Calculated properties

GGA-PBEsol run on K₃InF₄ (potassium indium fluoride) in R3m, no. 160 finished: hole mass (harmonic mean over directions) = 0.936 m_e, shear modulus (Hill average) = 11.19 GPa, Young's modulus (Hill average) = 29.57 GPa, elastic constant C11 = 42.69 GPa, elastic constant C12 = 23.40 GPa, elastic constant C13 = 18.53 GPa